perovskite SrTiO3/CaHfO3 (111) superlattice, alternating 2 and 2 cation planes, zero stress
functional: DFT (LDA)
remark: not checked against measurements
E_form from 0.5 perovskite-type SrTiO3 and 0.5 perovskite-type CaHfO3: 124.8 meV per formula unit